Simulation summary

HSE06 hybrid DFT gives La₅NO₂SeS₃ (Cm, No. 8) (remark: doubtful: it includes the strain energy of another functional's geometry) an energy of mixing from La5NO2S4 and La5NO2Se4 in the C2/m structure of 6.472 meV/atom.